MACE-MPA-0 (machine-learned potential) predicts that ordered Sn₀.₅Ge₀.₅S₂ (I4̄, tetragonal) (+2.4% uniaxial strain along [100]) has a strain energy E_s of 0.892 meV per atom and an applied uniaxial stress (σ > 0 for tension) of 0.430 GPa. DFT (PBE) gives Ge₂SiN₄ (Pm, monoclinic) a V/N of 12.2 Å³/atom.